First-principles data

We ran r²SCAN+rVV10 on cadmium selenide (100) (F$\bar{4}$3m) on top of cuprous chromite (1$\bar{1}$02) (R$\bar{3}$m) and found that its work of interfacial separation is 0.745 J/m2, its minimum atom–atom distance between film and substrate is 2.26 Å and its interface dipole is 0.0392 eV.